Formula & Symmetry & Theory & EPC constant λ \\
\hline
Nb$_2$S & No. 12 & linear response in r2SCAN & 0.62 \\
CaPd$_3$Si$_2$ & No. 12 & linear response in r2SCAN & 0.34 \\